Q: What does r²SCAN give for the recoil ejection of CuO from the surface of initially bare Cu(111), then modified (added O: 9.1 per nm²) (kick along the outward normal to the group CuO as a whole with ligands that it shared with its neighbours, which has 6 Cu-Cu, 1 Cu-O and 2 O-Cu bonds to the surface and whose Cu lies 0.75 Å below the highest atom, 0.66 nm² cell at 0 K)?
A: The average Cu–Cu bond distance to the substrate before the kick is 2.73 Å, the interatomic distance in the Cu–O bond to the surface before momentum transfer is 1.83 Å, the mean length of its O–Cu bonds with the surface prior to the kick is 1.83 Å, the Cu-O bond distance internal to the group, pre-kick is 1.81 Å, the initial net Bader charge of the group is -0.42 e and the pre-kick Bader charge of the kicked Cu is 0.62 e.